Computed values

Compound, Symmetry, Case, lab value, Method, Result
calcium tungstate (CaWO4), P2/c, -, CaWO4 (I41/a): formation enthalpy = -392.5 kcal/mol (298 K), r2SCAN, formation energy -2.85 eV per atom
CaLaCrTiO6, Pc, -, -, r2SCAN, density 5.42 g/cm³; energy above competing phases 1 meV/atom; cohesive energy 6.44 eV/atom
BeGa2S4, I-42m, -, -, derived from a search for surface states (r2SCAN), share of the crystal's semilocal gap that the face keeps 94 %
defect chalcopyrite zinc gallium telluride, -, (100) surface plane, -, the study of adsorption in HSE06+D4 (starting from r2SCAN+rVV10's structures), adsorption energy of O by HSE06+D4 1.57 eV; adsorption energy of S by HSE06+D4 -0.21 eV; adsorption energy of O less that of S by HSE06+D4 1.78 eV